## bare AlN(10-10), surface Al atom (bonded to 3 N, and to C of the adsorbate; level with the adsorbate-free surface's top heavy atom) beside reacted AlEt3 (split into C4H10Al (on Al and N) and C2H5 (on Al)), coverage 1.08 per nm²
HSE06 ΔSCF on r2SCAN+rVV10 geometries results
remark: its lab check passed, but had no case like this; its calibration, in a metal, may not carry over; other products may be lower
BE(Al 2p3/2) relative to E_vac of the surface prior to adsorption (single-line experimental calibration): 78.32 eV

## bare (0001) surface of α-Al2O3, surface Al atom (bonded to H and 3 O; 0.5 Å above the adsorbate-free surface's top heavy atom) beside the adsorbed product of the step SiH3* → SiH2* + H* (earlier: SiH3(NiPr2) dissociates at its bond to NiPr2), coverage 0.73 per nm²
PBEsol ΔSCF on r2SCAN+rVV10 geometries results
remark: its lab check passed, but had no case like this; its calibration, in a metal, may not carry over; the product may have lower forms
BE(Al 2p3/2) relative to E_vac of the surface prior to adsorption (single-line experimental calibration): 77.36 eV